Calculated properties

We ran r²SCAN with HSE06 band edges on Pt_{Mg} in La2MgPtO6 (space group P2_1/c) (at the chemical potential limit most favorable to the defect) and found that its E_form at the VBM (q = +1) is 0.18 eV.

When Cs6AlS4 (space group P6_3mc) is calculated with r²SCAN+rVV10, the energy above the ground-state hull is 2 meV atom⁻¹, the cohesive energy per atom is 3.23 eV atom⁻¹ and the density is 3.89 g/cm3.

We ran HSE06 with spin–orbit coupling on KNbS2 (space group P6_3/mmc) and found that its Seebeck coefficient S (undoped, DOS scattering, 600 K) is 938 μV/K.

We ran r²SCAN with spin–orbit coupling on MnNi4Zn (space group C2/m) and found that its m_orb(Mn) for M ∥ [1 0 0.81] is 0.014 μ_B and its m_orb(Mn) for M ∥ [−0.14 0 1] is 0.021 μ_B.

When HfMnRuRh (space group F-43m) is calculated with r²SCAN with spin–orbit coupling, the Mn orbital magnetic moment (spin quantization axis along [1 −1 1]) is 0.018 μ_B, the Ru orbital magnetic moment (spin quantization axis along [1 −1 1]) is -0.001 μ_B, the Rh orbital magnetic moment (spin quantization axis along [1 −1 1]) is 0.024 μ_B, the Hf orbital magnetic moment (spin quantization axis along [110]) is -0.005 μ_B and the Mn orbital magnetic moment (spin quantization axis along [110]) is 0.020 μ_B.

We ran r²SCAN+U on SrMo3O6(PO4)2 (space group P2_1/m) (T/K = 600) and found that its median velocity of phonons carrying heat along the best-conducting direction is 1.9 km/s and its median relaxation time τ of the heat carriers in the direction of maximum thermal conductivity is 1.6 ps.

We ran HSE06 with spin–orbit coupling on valence-band holes in Ba2SrBN3 (space group P4/mmm) and found that its maximum power factor per unit relaxation time (PF/τ) at 300 K is 32 ×10¹⁰ W/(m K² s), its maximum power factor per unit relaxation time (PF/τ) at 600 K is 82 ×10¹⁰ W/(m K² s) and its maximum power factor per unit relaxation time (PF/τ) at 900 K is 110 ×10¹⁰ W/(m K² s).

When Y3VO5(OH)3 (space group P2_1/m) (T/K = 300) is calculated with r²SCAN+U, the cutoff frequency for 90% of the phonon heat transport is 169 cm⁻¹.

When F_{O} in cation-ordered rock-salt lithium orthoniobate (at (0.12, 0.12, 0.64), Wyckoff 24g, synthesis conditions most conducive to this defect) is calculated with r²SCAN with HSE06 band edges, the midgap formation energy is -0.38 eV.

When Zr3RhIrAuZn3 (space group P-6) is calculated with r2SCAN, the absolute value of eQV_zz/h at the gold nucleus is 299 MHz and the max. NQR freq. (Au) is 149 MHz.

When the Mössbauer signal from 193Ir nuclei in Y4Ir2Ag (space group R-3m) is calculated with r2SCAN, the QS(Ir) is 0.35 mm/s, the electric field gradient Vzz at Ir is 2.24 ×10²¹ V/m² and the η of the EFG at Ir is 0.00.

When MgGaAs (space group C2) is calculated with r²SCAN shifted to the HSE06 gap, the theoretical excess of the optical onset over the energy gap is 0.20 eV and the direct-transition absorption coefficient α(589 nm) is 16 per μm.

We ran r2SCAN on CoY on amorphous SiO2 (remark: a learned potential made the glass) and found that its work of separation W_sep without relaxation is 1.989 J m-2.

We ran r²SCAN with spin–orbit coupling on InCrSe3 (space group P21/m) and found that its m_orb(Cr) for M ∥ [0.82 0 1] is -0.005 μ_B and its μ_orb of Cr (spins ∥ b) is -0.006 μ_B.

When MnNi3 (L1_2, Pm-3m) is measured, the magnetic anisotropy constant is 0.03 MJ/m³. We ran r²SCAN with spin–orbit coupling on MnNi3 (space group R-3m) and found that its MAE/V is 0.46 MJ/m³ and its anisotropy field Ba is 0.78 T.

We ran r²SCAN with spin–orbit coupling on Fe2Co2NiIrAl2 (space group P-4m2) and found that its MAE/V is -0.65 MJ/m³ and its E_MAE is -0.079 meV per magnetic atom.

When LaCuFeO4(O2) (space group P1) is calculated with r²SCAN+U, the r.m.s. amplitude of vibration of lanthanum parallel to the a axis at 298 K is 0.082 Å, the b-axis RMS displacement of La at 298 K is 0.102 Å, the rms vibrational amplitude of lanthanum in the c direction at 298 K is 0.081 Å, the r.m.s. amplitude of vibration of copper parallel to the a axis at 298 K is 0.107 Å, the b-axis RMS displacement of Cu at 298 K is 0.097 Å and the rms vibrational amplitude of copper in the c direction at 298 K is 0.091 Å.

When NiPt2Au (space group R-3m) is calculated with r²SCAN with spin–orbit coupling, the MAE/V is 2.94 MJ/m³ and the anisotropy field Ba is 23 T.

When Bi_{i} in BiSb3Te6 (space group R-3m) (at the chemical potential limit most favorable to the defect) is calculated with r²SCAN+rVV10 with HSE06 band edges (remark: further charges may be stable), the E_form at the VBM (q = +1) is 2.20 eV.

We ran r2SCAN on La3RhSi3 (space group C2/m) and found that its electric field gradient Vzz at Rh is 6.53 ×10²¹ V/m² and its η of the EFG at Rh is 0.09.

We ran r2SCAN on Y3ReC3 (space group Cmcm) and found that its plasma energy is 1.90 eV, its √⟨v_F²⟩ is 2.85 ×10⁵ m/s, its bulk resistivity × electron mean free path is 41.6 ×10⁻¹⁶ Ω m², its lowest Drude plasma frequency is 1.84 eV, its ωp,max is 1.97 eV and its ρλ along the most favorable axis is 38.2 ×10⁻¹⁶ Ω m².

We ran r²SCAN with HSE06 band edges on V_{Ti} in LiNbO3-type zinc metatitanate (space group R3c) and found that its number of unpaired electrons (q = +4) is 2 and its number of unpaired electrons (q = 0) is 0.00.

We ran r²SCAN with HSE06 band edges on Ba_{K} in KHfS2F (space group P2_1/m) (at the chemical potential limit most favorable to the defect) (remark: further charges may be stable) and found that its E_form at the VBM (q = 0) is 0.39 eV.

We ran HSE06 on K4ThPu3S8 (space group R-3m) and found that its theoretical energy band gap is 0.1 eV.